Calculated properties

| compound | symmetry | system | method | remark | result |
|---|---|---|---|---|---|
| α-quartz SiO2(10-10) with a vicinal silanol density of 7.6 nm⁻² | - | etch step (*O)2SiF2 + HF(g) → (*O)SiF3 + *OH (HF breaking the Si-O back bond, with a neighbouring group of the surface as the proton's relay; once the site has reacted with 1 HF), 1.31 nm² cell | r2SCAN+rVV10 | not checked against measurements | adsorption energy before reaction (negative if bound) -0.75 eV; reaction energy (from the separated reactants to the product) -0.52 eV; reaction energy (from the separated reactants to the product, at the best site found) -0.63 eV |
| zinc selenide | - | Cl_Se–N_Se, in its lowest form at each charge | HSE06 hybrid DFT | not checked against measurements | change in formation energy at a hydrostatic volume change of -1.5% (charge 0) -147 meV; change in formation energy at a hydrostatic volume change of +1.5% (charge 0) 137 meV; change in formation energy at -2% biaxial strain in the (001) plane in the most favourable orientation (charge 0) -192 meV; change in formation energy at +2% biaxial strain in the (001) plane in the most favourable orientation (charge 0) 111 meV; change in formation energy at -1% strain under uniaxial stress along [110] in the most favourable orientation (charge 0) -53 meV; change in formation energy at +1% strain under uniaxial stress along [110] in the most favourable orientation (charge 0) 11 meV |
| 3C-SiC | F-43m | Al on Si's site next to interstitial H, 3C polytype, charge 0, Cs symmetry, atom: the defect's H, with 1 C and 1 Al as neighbours | r2SCAN meta-GGA | - | bond angle C-H-Al 110 degrees |
| manganese substituted for titanium at the head-to-tail 90° (101) domain boundary in tetragonal PbTiO3 | - | charge 0, defect at (0.5, 0.5, 0.5) of the non-polar parent's cell, one defect per 89 Å² of wall | HSE06 on r2SCAN+rVV10 geometries | not checked against measurements | binding energy to the wall (positive if they attract) 0.067 eV; size of its energy difference between the two domains 0.005 eV |
| t-KNbO3(001) (space group P4mm) between Ru-terminated RuAl(001) electrodes in short circuit | - | 16 cation planes thick, ending in NbO2 below and KO above, CsCl-type RuAl strained to fit the film, abrupt single-domain model, at the bottom electrode | PBEsol on r2SCAN+rVV10 geometries | the same calculation in r2SCAN+rVV10 missed its lab check; the electrode is strained by up to 5.8%; sensitive to the k-mesh; carriers spilled into the film in r2SCAN+rVV10, so barriers and fields reflect a pinned band edge, not the interface; includes any change in the interface's bonding | change in the electron barrier on polarization switching (pointing away from the electrode minus toward it) 0.74 eV |
| wurtzite AlN | P63mc | Ti on Al's site, charge 0, spin 1/2, about Cs symmetry, nucleus: Ti with 4 N at 1.96 to 2.06 Å, part of the defect and with the most spin | HSE06 hybrid DFT | not checked against measurements | quadrupole coupling eQVzz/h of ⁴⁷Ti 41.4 MHz; field-gradient asymmetry η 0.44 |
| a single In adatom on Ir(111) | - | - | transition-state theory on PBEsol with r2SCAN+rVV10's prefactor | the same calculation in r2SCAN+rVV10 missed its lab check on barriers; only a scale, as the barrier is under 3 kT | rate per path of hopping in the easiest direction (25 °C) 9.4e+10 s⁻¹; rate per path of hopping in the easiest direction (100 °C) 1.6e+11 s⁻¹; rate per path of hopping in the easiest direction (250 °C) 2.7e+11 s⁻¹; rate per path of hopping in the easiest direction (400 °C) 3.8e+11 s⁻¹ |
| first transition structure for aqueous OH⁻ scission of the Si-Si bond of the silicon cluster model Si(SiH3)(OH)2-SiH3 | - | 2 further explicit waters, etchant at 1 mol/L, associative path; at this point: Si-O forms | ωB97M-V/SMD//B3LYP-D4 | - | Si-Si Wiberg bond order (bond to the leaving group) 0.91; intrinsic atomic orbital charge on the central Si 1.09 e; intrinsic atomic orbital charge on the leaving Si 0.30 e; Si-O Wiberg bond order (forming bond) 0.17 |
| Si dangling bond backed by two C and one O near the interface of SiO2 on the (001) face of 3C-SiC | - | 0.8 Å into the 3C-SiC from interface 1, total charge +1, reaction: Si-H + H on an anion → bare Si + H2 | HSE06 hybrid DFT | one path at one site in one model; this method missed its lab check | energy of the initial state relative to the neutral dangling bond alone, H2 in the gas and a hole at the valence edge of 3C-SiC -1.91 eV; energy of the final state relative to the neutral dangling bond alone, H2 in the gas and a hole at the valence edge of 3C-SiC -1.67 eV |
| LiF (100) surface | - | ligand transfer F* + SiCl2(CH3)2 → Cl* + SiFCl(CH3)2, which hands Cl to a top Li atom (originally bonded to 5 F), 1.18 nm² cell | rev-vdW-DF2//r2SCAN+rVV10 | not checked against measurements | adsorption energy before reaction (negative if bound) -0.31 eV; reaction energy (from the separated reactants to the adsorbed products, before desorption) 0.46 eV; reaction energy (from the separated reactants to the separated products, in the surface's lowest form found) -0.06 eV |
| bilayer of MoSiGeN4 (N-Ge-N-Mo-N-Si-N from the bottom) on MoSi2N4 in AbBcBbA CbBaBbC stacking | - | sites lettered from the bottom, anions in capitals, strained to a common lattice | HSE06-D3(BJ) on r2SCAN+rVV10 geometries | not checked against measurements | electrostatic potential step (vacuum above minus below) 575.4 mV |
| amorphous In-Ga oxide (In:Ga = 1:5) | - | O atom (neighbours Ga at 1.83 Å (which has 4 O), Ga at 1.84 Å (4 O), Ga at 1.95 Å (5 O)), defect-free, quenched sample 7 | HSE06 ΔSCF on r2SCAN geometries | not checked against measurements; a learned potential made the glass | core-level O 1s binding-energy shift (relative to its element's mean in the defect-free film) 0.47 eV |
| MoO2Cl2 adsorbed on the clean IrO2(110) surface | - | coverage 0.83 per nm², intact | r2SCAN+rVV10 | this method missed its lab check; the thin slab distorts; at best metastable, as a reacted form is lower in r2SCAN+rVV10 | adsorption energy (negative if bound) -2.92 eV |
| gallium nitride | - | Li_Ga–Sc_Ga, charge -2 | r2SCAN meta-GGA | - | Bader charge of N (one atom 1.3 Å from the defect's centre) -1.69 e; Bader charge of N (one atom 2.1 Å from the defect's centre) -1.66 e; Bader charge of N (mean over 2 atoms 2.7 Å from the defect's centre) -1.68 e; Bader charge of Ga (mean over 2 atoms 2.8 Å from the defect's centre) 1.60 e; Bader charge of N (mean over 2 atoms 3.1 Å from the defect's centre) -1.65 e; Bader charge of N (one atom 3.5 Å from the defect's centre) -1.67 e |
| cubic scandium oxide | Ia-3 | C_i migration, path: the lowest for long-range travel, charge -2 | r2SCAN meta-GGA | a rival form or path lies close; not checked against measurements | migration volume (positive if pressure raises the barrier) -1.8 Å³; slope of the migration barrier with tensile biaxial strain in the (001) plane (minimum over orientations) 8 meV/%; slope of the migration barrier with tensile biaxial strain in the (001) plane (maximum over orientations) 37 meV/%; slope of the migration barrier with tensile strain under uniaxial stress along [110] (minimum over orientations) -126 meV/%; slope of the migration barrier with tensile strain under uniaxial stress along [110] (maximum over orientations) 144 meV/% |
| tantalum disilicide | P6_222 | freestanding (0001) thin film (t = 0.22 nm), 1 atomic layer, 300 K, current along [10-10] | RPBE on rescaled r2SCAN geometries | not checked against measurements; the relaxation wasn't fully converged | ballistic conductance per width 5.70 G₀/nm; ballistic conductance per cross-sectional area 2.00 ×10¹⁵ S/m²; ratio to the bulk's ballistic conductance per area 5.67; ratio to the bulk's conductivity (at the same constant relaxation time) 8.93; share of the ballistic conductance in the majority spin channel 50 % |
| alpha-alumina | R-3c | point defect Zn_Al, net spin 1 μB at charge 0 and 0 μB at charge -1 | HISS | such values missed their lab check | vertical emission energy if radiative (electron capture at charge 0) 6.41 eV; vertical photoionization energy (electron release from charge -1) 9.12 eV; vertical emission energy if radiative (hole capture at charge -1) 0.32 eV; vertical photoionization energy (hole release from charge 0) 3.03 eV |
| elementary step SiH3Cl* → SiH2Cl* + H* on tetragonal WSi2(112) (Si termination) with CH3 pre-adsorbed at 4.8 per nm² | - | 1.24 nm² cell | optB88-vdW//rev-vdW-DF2 | the same calculation in rev-vdW-DF2 missed its lab check on clean surfaces' barriers; the surface itself rearranges; the layer rearranges into a higher form than its reference, and a lower one may exist; the clean surface's value is doubtful; it binds differently on the clean surface | energy of the transition state less that on the clean surface, both relative to the gas 1.05 eV |
| O diffusion into the Sc-terminated ScSi(010) surface | - | axes c < a < b, the most weakly bound atom of an adsorbed layer of 5.2 O atoms/nm² (3 per cell), with the others left on the surface, from its most stable site on the surface to that up to 2.15 Å deep | BEEF-vdW on rescaled rev-vdW-DF2 geometries | not checked against measurements | overall barrier (without zero-point energy) 1.10 eV |
| rhodium silicide | Pnma | one C atom captured by the Rh monovacancy | RPBE on rescaled r2SCAN geometries | not checked against measurements | log10 of the vacancies per host atom needed to trap half of the C (100 °C) -22.9; log10 of the vacancies per host atom needed to trap half of the C (400 °C) -12.8; log10 of the vacancies per host atom needed to trap half of the C (800 °C) -8.1 |
| polar o-phase (Pca21) Hf0.5Zr0.5O2 (111) layer between two grounded Rh (111) contacts | - | 6 cation planes thick, ordered alloy, fcc Rh strained to fit the film, abrupt single-domain model, polarization counted from cubic fluorite, with 1/2 F added for each outermost cation at its top interface | r2SCAN+rVV10 | not checked against measurements | energy difference between the polarities (polarized up minus down) -0.27 J/m²; voltage on the top electrode that makes both polarities equally stable (to first order) 0.37 V |
| titanium diboride | P6/mmm | one Cl atom captured by the B monovacancy | r2SCAN meta-GGA | not checked against measurements | log10 of the vacancies per host atom needed to trap half of the Cl (100 °C) -87.6; log10 of the vacancies per host atom needed to trap half of the Cl (400 °C) -48.8; log10 of the vacancies per host atom needed to trap half of the Cl (800 °C) -30.8 |
| homogeneous gas-phase protolytic reaction between Ga(CH3)2I and HI producing Ga(CH3)I2 and CH4 | - | - | CCSD(T)//ωB97X-D3(BJ) | - | reaction enthalpy at 298 K -134.9 kJ/mol |
| aqueous cleavage of the Zn-O bond of Zn(OH)(H2O)2-OIn(OH)2(H2O) (a cluster model of an oxide of In, Ga, Zn or Sn, such as IGZO or ITO) by water | - | 3 further explicit waters, in pure water, hydrolysis | ωB97M-V/SMD//B3LYP-D4 | this method missed its lab check; includes the metal's uptake of water; the metal may hold too few waters; forms with a further bridge, which can be much lower, were left out | Gibbs energy of the reactant complex relative to the separated reactants (25 °C) -18.9 kJ/mol; Gibbs energy of the transition state relative to the separated reactants (Zn-O breaks, 25 °C) 18.8 kJ/mol; Gibbs energy of the product complex relative to the separated reactants (25 °C) 2.9 kJ/mol |